Computed values

Within DFT (r2SCAN), inverse spinel Zn$_2$SnO$_4$ (space group #74) is found to have a shear modulus of 65 GPa and a Young's modulus of 173 GPa.

TlHfTe2 (space group P-3m1) was studied in the Boltzmann equation for a metal (on r²SCAN's electron-phonon coupling, with PBEsol's spin-orbit correction), where its mean free path of electrons at 300 K in r2SCAN, with any correction for spin-orbit coupling equals 3.6 nm, its phonon-limited resistivity at 300 K equals 68.32 μΩ cm, its resistivity at 300 K of a square wire 8 nm wide in r2SCAN, with any correction for spin-orbit coupling equals 81.5 μΩ cm, its Drude lifetime of the electrons at 300 K in r2SCAN, with any correction for spin-orbit coupling equals 5.7 fs, its ratio of the highest to the lowest resistivity by direction in r2SCAN, with any correction for spin-orbit coupling equals 1.61 and its phonon-limited resistivity at 300 K along the best direction in r2SCAN, with any correction for spin-orbit coupling equals 59.66 μΩ cm.